{"compound": "tetragonal ordered Sc0.5In0.5N", "space_group": "P-4m2, no. 115", "method": "DFT (PBEsol)", "static relative permittivity": 12}